Simulation summary

Ca-doped wurtzite ZnS with Ca on 4.17% of cation sites, stress-free, one quasi-random Zn46Ca2S48 cell, single domain; r²SCAN (remark: not checked against measurements); e33 0.27 C/m²; e31 -0.17 C/m²; e15 -0.12 C/m²; effective e31 of a clamped film -0.27 C/m²
h-boron nitride (No. 194), C-vacancy pair (C(N)–Va(B)), at the measured lattice, charge -1, spin 1/2, about C1 symmetry, nucleus: B with 3 N at 1.42 to 1.47 Å, 2.4 Å from the atom with the most spin; HSE (remark: a lower, rearranged state exists); e²qQ/h for ¹¹B 3.69 MHz; EFG asymmetry (Vxx − Vyy)/Vzz 0.05; N↑ − N↓ in the atom's Voronoi cell 0.029 electrons; site-projected net spin of s character (PAW sphere) 0.001 electrons; PAW-sphere p spin population of the atom 0.018 electrons
Si vacancy near the nitrided SiO₂/4H-SiC interfaces on both polar faces, 5.8 Å into the 4H-SiC from interface 1, the Si face, (0001), of 4H-SiC against nitrided SiO2, at a site bonded to 4 C; HSE (remark: one site in one model; one charge is only metastable; this method missed its lab check; includes rebonding); optical transition level for charge -3 → -2 above EV of 4H-SiC 2.49 eV; Franck-Condon relaxation energy in charge state -2 after the vertical transition from -3 0.96 eV; mass-weighted displacement ΔQ between charge states -2 and -3 5.5 amu^½ Å
GaN(101̄0) with one fluorine (F) on each top Ga and one H on each top N, in which 4.1 N per nm² are replaced by 3 F each, reaction N(surface) + 3/2 F2(g) → 3 F(surface) + 1/2 N2(g), 0.99 nm² cell; RPBE//r2SCAN+rVV10 (remark: not checked against measurements); avg. reaction energy, zero to current coverage -8.03 eV
the aqueous cleavage of the Si-As bond of SiH2(OH)-AsH2 (a cluster model of arsenic-doped silicon) by F⁻ with NH4⁺, 3 further explicit waters, etchant at 1 mol/L, its parts already together, associative path; r2SCAN-D4/SMD//B3LYP-D4 (remark: this method missed its lab check); relative free energy of the product complex (PC) at 25 °C, with the sum of the isolated reactants set to zero -41.1 kJ/mol
the reaction MoCp(CO)2(NO)(g) + 3/2 HCHO(g) → Mo(s) + 3/2 C2H2(g) + HCN(g) + 9/2 CO(g) + 2 H2(g); ωB97M-V with measured sublimation enthalpies (remark: this method missed its lab check); ΔrH(298 K) 3.21 eV
cristobalite-like germanium diselenide (No. 122), Mn dopant on a Ge site; HSE (remark: a further charge may be stable; this method missed its lab check); q_max (stable charge states) 0.00 e; minimum stable charge state -2 e
YAG (Y3Al5O12) (Ia-3d), Ag on Al's site, on the 16a site with 6 O neighbours at a mean 1.92 Å; DD-RSH-CAM (remark: less sure for a partly filled d or f shell; the host's gap may be too wide); trap level Et − Ev (+2/+1) 1.49 eV; trap depth Ec − Et (+2/+1) 6.58 eV; trap level Et − Ev (+1/0) 1.96 eV; trap depth Ec − Et (+1/0) 6.12 eV; trap level Et − Ev (0/-1) 3.47 eV; trap depth Ec − Et (0/-1) 4.61 eV
the reaction Al(CH3)3* → Al(CH3)2* + CH3* on Al-terminated Al3Ti(110) precovered with 3.6 N(CH3)2 per nm², 1.4 nm² cell; harmonic transition-state theory on optB88-vdW//rev-vdW-DF2 (remark: the same calculation in rev-vdW-DF2 missed its lab check on clean surfaces' barriers; an adsorbed state may be short-lived; it may split as it lands; the layer rearranges into a higher form than its reference, and a lower one may exist; the barrier may be far too high, as the top wasn't joined to the reactant; no saddle, as the path falls straight to the products; further bonds break past the saddle); log10 of the forward rate coefficient in s⁻¹ at 200 °C -1.1; log10 of the forward rate coefficient in s⁻¹ at 300 °C 0.9; log10 of the forward rate coefficient in s⁻¹ at 400 °C 2.2
Mg-doped polar orthorhombic (Pca2_1) ZrO₂ with Mg on 3.12% of cation sites, compensating vacancies on 1.56% and uncompensated vacancies on 3.12% of the O sites, stress-free, one quasi-random Zr31MgO61 cell; r2SCAN+rVV10; unit-cell volume per cation site 33.69 Å^3; average polar distortion amplitude per anion, measured from the fluorite positions 0.270 Å
Y₂Si₂O₇ glass, one Ar atom, at one cell's bottleneck, in a ring of 3 Y, 3 Si and 6 O atoms, centred 1.81 Å from the nearest atom of the undisturbed glass, closest contact Ar to O 2.54 Å, at the transition state; r2SCAN+rVV10 (remark: a learned potential made the glass; bonds of the glass change); guest harm. vib. freq. (highest, glass fixed) 310 cm^-1; 2nd largest harmonic wavenumber of the guest species with the host immobilized 220 cm^-1
NH₂- and H-covered (101̄0) face of AlN (one NH₂ on each topmost aluminum, one H on each topmost nitrogen), etch step *Al + *NH2 + HCl(g) + H2O(g) → *Al-Cl + H2O(g) + NH3(g) (HCl turning NH2 into NH3, with H2O as the proton's relay), 0.93 nm² cell; rev-vdW-DF2//r2SCAN+rVV10 (remark: not checked against measurements); energy of the separated products relative to the separated reactants -0.88 eV; reaction energy ΔE at the most favourable site found (isolated reactants to isolated products) -0.98 eV; energy of reaction from infinitely separated reactants to surface-bound products prior to desorption -1.72 eV; product desorption energy (total for both gas molecules) 0.84 eV